| Compound | Symmetry | Theory | Remark | Result |
|---|---|---|---|---|
| Tb2FeCoC2 | P4_2/mcm, #132 | r²SCAN | - | shear elastic modulus 67 GPa; Young's modulus E 172 GPa |
| V3Cr2GaSn2(100) | I4/m, #87 | r²SCAN | - | electron work function 4.10 eV |
| NaSmUO5 | P2_1/c, #14 | r²SCAN | 4f levels left out | computed energy gap 2.00 eV |
| ZrTa3B6 | Amm2 | r²SCAN | - | formation energy per atom -0.88 eV atom⁻¹ |
| CuZnSn | F-43m, #216 | r²SCAN | - | volume per atom 18.0 A^3/atom |
| Ni2WAl | P-1, #2 | r²SCAN | - | decomposition energy (negative if stable) 80 meV atom⁻¹; density of states at the Fermi level 0.55 per eV per atom |
| LiCaCu3Ru3O12 | R-3 | r2SCAN+U, by a search for non-collinear orders | - | net magnetic moment (non-collinear calculation) 5.97 μB per formula unit |
| Zr10MoBi5 | I422, #97 | r²SCAN | - | volume per atom 23.1 A^3/atom |